1. ordered Ga0.75Al0.25P (space group P-43m), Hf_Al defect, alloy with ordered site occupancies: G0W0@r²SCAN + r²SCAN relaxation energies (remark: spin-orbit coupling matters here, and is left out; less sure for a partly filled d or f shell; not converged with the cell's size; not checked against measurements) E(0/+) - E_VBM 1.89 eV
2. hexagonal cadmium selenide, Ir_Cd defect: r²SCAN+rVV10 with HSE06 band edges (remark: spin-orbit coupling matters here, and is left out; less sure for a partly filled d or f shell) E(0/+) - E_VBM 0.78 eV, E_CBM - E(0/+) 0.81 eV
3. beta-Ga2O3 (space group C2/m), Ti on Ga's site next to a vacancy of Ga, in its lowest form at each charge: HSE06 (remark: its two charges lie on unlike sites or axes; not checked against measurements) E(2-/0) - E_VBM 1.69 eV, d(E_T − E_V)/dp, 0/-2 level 19 meV/GPa, linear pressure coefficient of E_CBM − ε(0/-2) 27 meV/GPa
4. zinc-blende InP (space group F-43m), Ir on In's site, in its lowest form at each charge: r²SCAN (remark: the spin is unsure) E(-/0) - E_VBM 0.85 eV, d(E_T − E_V)/dp, 0/-1 level 6 meV/GPa, linear pressure coefficient of E_CBM − ε(0/-1) 79 meV/GPa